Simulation summary

bimolecular gas-phase exchange WCl6 + Zn(C2H5)2 → W(C2H5)Cl5 + Zn(C2H5)Cl
functional: ωB97M-V//ωB97X-D3(BJ) (ωB97X-V for some structures)
remark: not checked against measurements
enthalpy of the singlet transition state relative to the separated reactants at 298 K: 61.0 kJ mol⁻¹

zinc-blende InP (F-43m), Ru migration by the interstitial mechanism, path: the lowest for long-range travel, charge 0
functional: r²SCAN
remark: a rival form or path lies close; this method missed its lab check
migration barrier at a hydrostatic volumetric strain of -1.5%: 0.513 eV
migration barrier at a hydrostatic volumetric strain of +1.5%: 0.489 eV
migration energy at -2% biaxial strain in the (001) plane for the most favorable orientation: 0.482 eV
migration energy at +2% biaxial strain in the (001) plane for the most favorable orientation: 0.460 eV
activation energy for migration in the most favorable orientation, uniaxially stressed along [110] to -1% strain: 0.512 eV
activation energy for migration in the most favorable orientation, uniaxially stressed along [110] to +1% strain: 0.497 eV

amorphous InGaZnO4 of low density (5.24 g/cm³), O atom (neighbours Ga at 1.81 Å (which has 4 O), Zn at 1.89 Å (3 O), In at 2.08 Å (5 O)), defect-free, quenched sample 4, 1 eV broadening, energy scale calibrated to ZnO's measured peak
functional: r2SCAN with half a core hole
remark: such values missed their lab check; a learned potential made the glass
onset energy of the oxygen K-edge NEXAFS spectrum at the 0.25 Mb level: 532.69 eV
E_centroid (O K-edge XAS, 528–548 eV): 538.60 eV
photon energy of the 1st of 2 absorption maxima at the oxygen K edge: 535.3 eV
O K-edge photoabsorption peak location (no. 2 of 2): 537.4 eV

the gas-phase abstraction Rh(acac)(cod) + H → Rh(cyclo[CH2CH2CHCHCH2CHCHCH])(acac) + H2, acac: acetylacetonate, cod: 1,5-cyclooctadiene
functional: r2SCAN-D4//ωB97X-D3(BJ)
remark: the same calculation in ωB97M-V missed its lab check on transition metals' reaction enthalpies
enthalpy change of the reaction at 298 K: -75.9 kJ mol⁻¹

protolytic elimination of HCl from TaCl5 + HCOOH to form Ta(HCOO)Cl4 in the gas phase
functional: ωB97X-D3(BJ)
ΔSr(T = 298 K, P = 1 bar): -26.2 J/(mol K)
ΔZPE_rxn: -10.3 kJ mol⁻¹

Al (Fm-3m), V_Al at an edge dislocation with Burgers vector 1/2⟨110⟩, b = 1/2⟨110⟩, line direction ⟨112⟩, slip plane (111), defect spacing of 9.8 Å along the line
functional: PBEsol
remark: the same calculation in r2SCAN missed its lab check
segregation energy to the dislocation, sign chosen so that positive means attraction: 0.23 eV

the reaction MoO2Cl2* + H* → MoO2Cl* + HCl* on Mo(321)
functional: RPBE//rev-vdW-DF2
remark: probably too high; only an estimate, as no saddle converged
activation energy Ea (reference: reactants adsorbed separately): 2.55 eV

adsorbed CHC on the (0001) surface of cobalt, lateral cell area: 0.85 nm²
functional: rev-vdW-DF2
eΦ at an adsorbate coverage of 1.2 per nm²: 4.99 eV
q_Bader per adsorbate (average, 1.2 nm⁻²): -0.83 e
eΦ at an adsorbate coverage of 2.4 per nm²: 4.76 eV
q_Bader per adsorbate (average, 2.4 nm⁻²): -0.82 e
eΦ at an adsorbate coverage of 3.5 per nm²: 4.61 eV
q_Bader per adsorbate (average, 3.5 nm⁻²): -0.83 e

LuOs2Si2 (I4/mmm)
functional: r2SCAN + spin-orbit coupling + Boltzmann transport
remark: the same calculation in r2SCAN missed its lab check
phonon-limited electrical resistivity along a at 673 K: 64.7 μΩ-cm
phonon-limited electrical resistivity along c at 673 K: 53.2 μΩ-cm
orientationally averaged phonon-limited resistivity at 673 K: 60.4 μΩ-cm

Hf(OtBu)4 adsorbed on hydroxylated monoclinic ZrO2(-111), with 4.5 bridging OH per nm², 0.56 intact molecules per nm²
functional: RPBE-D3//r2SCAN+rVV10
remark: not checked against measurements; a bond of the surface opens
binding energy to the surface (negative if bound): -2.05 eV

RuO2 (P42/mnm), bound H–vacancy pair, with the vacancy on the O site,
functional: r²SCAN
remark: not checked against measurements; run without spin, though r2SCAN would give the crystal moments
log₁₀ cv for 50% H trapping at 100 °C (cv in vacancies per host atom): -16.8
log₁₀ cv for 50% H trapping at 400 °C (cv in vacancies per host atom): -9.3
log₁₀ cv for 50% H trapping at 800 °C (cv in vacancies per host atom): -5.9

amorphous In-Ga oxide (In:Ga = 2:1), In atom (bonded to 5 O; to 6 O without the defect; 3.30 Å from the defect) at interstitial H (charge +1; as a hydroxyl; nearest metals Ga at 2.3 Å, Ga at 2.5 Å, In at 2.7 Å, In at 3.1 Å and In at 3.3 Å)
functional: r²SCAN
remark: not checked against measurements; a learned potential made the glass; includes a lasting rearrangement of the glass; without the cell's charged background, about 0.2 eV higher per unit of positive charge; with the core hole its sign may differ
initial-state In 1s core-level shift (CLS) from the mean In binding energy in the defect-free film: -0.04 eV
initial-state ΔBE(In 1s) vs. the same atom without the defect: 0.07 eV

amorphous 4:1:1 indium-gallium-zinc oxide, O atom (bonded to 3 In and 1 Ga at 2.07 to 2.22 Å), quenched structure 2, no defects
functional: LAK on r2SCAN geometries
remark: such values missed their lab check; a learned potential made the glass
¹⁷O C_Q: -1.92 MHz

ReO3Me adsorbed on hydroxylated α-Al2O3(0001), with 15.3 bridging OH per nm², 0.73 intact molecules per nm²
functional: r2SCAN+rVV10
remark: not checked against measurements
binding energy to the surface (negative if bound): -0.98 eV

the coincidence interface of tetragonal MoSi2(110) with N-terminated TiN(111), matched at 4:9 surface cells, rotated by 0.1°, TiN strained by 0.9% and 0.6%
functional: r2SCAN+rVV10
remark: the same calculation in r2SCAN missed its lab check; an idealized interface; a lower structure may exist
W_adh: 2.82 J/m²
work of separation with each face keeping its interfacial atoms: 3.73 J/m²

reaction H2O + SiF(OH)2(OSiH3) → HF + Si(OH)3(OSiH3) in aqueous solution, undissociated species, c = 1 mol/L, pure H2O as implicit solvent only
functional: r2SCAN-D4/SMD//B3LYP-D4
remark: checked against only a few measurements; the continuum hydrates HF too weakly
reaction Gibbs energy ΔrG at 25 °C: 34.9 kJ mol⁻¹